crystal & symmetry & case & method & remark & result \\
\hline
ScNb3C2P2 & P3m1, no. 156 & - & r²SCAN+D3(BJ) & - & density of states within about 0.2 eV of the Fermi level 0.222 states/eV per atom \\
Al4BP5 & I-4m2, no. 119 & - & DFT-PBEsol & - & mean electron mass 0.37 m_e \\
Mg6Zn3HgS2Te8 & Cm & - & DFT-HSE06 & - & shortest distance from Mg to its first shell of neighbours 2.434 Å; longest distance from Mg to its first shell of neighbours 2.788 Å \\
GaSb & Pa-3, no. 205 & (111) biaxial strain, ε = +1.6% & WC & - & density of states within about 0.4 eV of the Fermi level 0.190 states/eV per atom \\
Au4Sn2BiSb & I-4m2 & - & rMS-RPBEl & - & energy of formation -0.1 eV/atom \\
YFeNi4 & F-43m, no. 216 & - & PET-OMat-S (machine-learned potential) & - & volume 14 Å³/atom \\
Mg2Cd8S6TeSe3 & Pm, no. 6 & at p = 2 GPa & GLLB-SC & - & mean electron mass 0.17 m_e \\
TiZn2Al5 & C2/m, no. 12 & (010) biaxial strain, ε = -1% & PBEsol+DMFT & - & largest lasting moment of a d shell in the paramagnet 0.124 μB; largest instantaneous moment of a d shell 1.673 μB; mass enhancement of the quasiparticles 1.067 \\
K2SnCl4I2 & I4/mmm, no. 139 & using the Rb2SnCl4I2 cell parameters & DFT-r2SCAN & - & onset of strong absorption (10 per μm) 5.427 eV; reflectance at 589 nm 10.98 %; refractive index at 589 nm 1.990; extinction coefficient at 589 nm 0.026; refractive index at 193 nm 2.290; extinction coefficient at 193 nm 1.160 \\
zinc blende MgTe & - & at p = 1.5 GPa & DFT-PBEsol & - & mean electron mass 0.17 m_e \\
LaCuO3 & R-3c, no. 167 & - & BEEF-vdW & - & reflectance at 589 nm 44.00 %; refractive index at 589 nm 1.318; extinction coefficient at 589 nm 2.010; refractive index at 193 nm 2.353; extinction coefficient at 193 nm 0.414 \\
In2Ga2NSb3 & P3m1 & - & PET-OMat-S (machine-learned potential) & - & lowest optical phonon at the zone centre (negative if imaginary) -116.6 cm⁻¹ \\
PbHg3SSe3 & P3m1, no. 156 & - & MS0 & doubtful: it includes the strain energy of another functional's geometry & energy of formation -0.2 eV/atom \\
cubic perovskite PbHfO3 & - & - & LDA+U & doubtful & hole mass (harmonic mean over directions) 1.596 m_e \\
Co2PdPt4 & I4mm & on the lattice of Co2PdNi4 & DFT-HSE06 & - & density of states within about 0.2 eV of the Fermi level 0.505 states/eV per atom; spin polarisation near the Fermi level -44.78 %; largest spin moment on one atom 2.189 μB \\
NbV2Sb & Cmcm, no. 63 & - & PET-MAD-S 1.6 (machine-learned potential) & without LO-TO splitting & top optical phonon 276 cm-1 \\
ZrAuAg & I4mm, no. 107 & - & DFT-PBEsol & - & volume 18 Å³/atom \\
Cr3W2 & C2/m, no. 12 & - & PET-OMat-S (machine-learned potential) & - & lowest optical phonon at the zone centre (negative if imaginary) 127.4 cm⁻¹ \\
Be2CuGaTe4 & I-42m, no. 121 & - & DFT-r2SCAN & - & energy of formation -0.4 eV/atom \\
HfZr2STe5 & Cm, no. 8 & (001) biaxial strain, ε = +1% & r²SCAN+D3(BJ) & - & volume 30 Å³/atom \\
Zr6TiV3Ag2 & Cmmm & - & DFT-PBEsol & doubtful & calculated band gap 0.0 eV \\
Cs2CaCd2S4 & C2/m, no. 12 & - & GW (G0W0 from r²SCAN) & - & calculated smallest direct gap 3.526 eV \\
BaCdNH & P63mc & - & DD-r²SCANH & - & calculated smallest direct gap 2.447 eV; median energy of the optical transitions 5.504 eV \\
Ga5P3As2 & C2, no. 5 & - & CHGNet 0.3.0 (machine-learned potential) & - & volume 22 Å³/atom \\